With HISS, we obtain for an O vacancy with added H and Cl near the interface of SiO2 on Si0.75Ge0.25(001) strained to Si (d_int = 0.3 Å (in Si₀.₇₅Ge₀.₂₅, from interface #1)) (remark: one site in one model; shallow levels aren't counted) a sole stable charge state within the Si₀.₇₅Ge₀.₂₅ band gap of 0.00 e.